titanium trialuminide (#123) was studied in PET-OMAD-S (machine-learned potential), where its volume per atom equals 16.0 Å³ per atom.